crystal	space group	system	method	remark	result
a-In–Ga–Zn–O with cation ratio In:Ga:Zn = 2:1:3	-	Zn atom (bonded to 4 O and 1 H; to 4 O without the defect; 1.83 Å from the defect) at an O vacancy holding two H (charge 0; as two H on metals; the missing O was bonded to 3 In and 1 Zn; nearest metals In at 2.0 Å, Zn at 2.3 Å, In at 2.5 Å, In at 2.5 Å and Zn at 2.6 Å)	HSE06 on r2SCAN geometries	such values missed their lab check; a learned potential made the glass	C_Q(⁶⁷Zn) 17.7 MHz
first intermediate in the aqueous cleavage of the Si-Si bond of Si(OH)3-Si(OH)3 (a cluster model of silicon) by F⁻	-	3 further explicit waters, etchant at 1 mol/L, associative path; at this point: adduct	ωB97M-V/SMD//B3LYP-D4	-	Wiberg bond order between the central Si and the leaving Si 0.79; IAO partial charge of the central Si 1.44 e; partial charge on the leaving silicon from intrinsic atomic orbital analysis 1.43 e; bond order (Wiberg) of the new Si–F linkage 0.39
bixbyite In2O3	Ia-3	substitutional nitrogen on the oxygen site complexed with hydrogen in an interstitial position, μ_tot(q = +1) = 1 μB, μ_tot(q = 0) = 0 μB, q = +1 in a metastable atomic configuration	HSE06	one charge is never the lowest (negative U); the host also self-traps holes; such barriers missed their lab check, and real ones can be far lower	Marcus-theory energy barrier to hole capture, initial charge 0 0.00 eV
interface-adjacent O vacancy for o-Hf0.5Zr0.5O2(100) on a-Al2O3	-	2.3 Å into the amorphous Al2O3 from interface 1, total charge 0, reaction: the O vacancy + H2 → 2 H on its cations	RPBE	one path at one site in one model; not checked against measurements	energy change from the isolated neutral site and gaseous H2 to the initial state 1.04 eV; saddle-point energy relative to the neutral site and H2 at infinite separation 1.88 eV; E_FS − E(site⁰) − E(H2, gas) -0.05 eV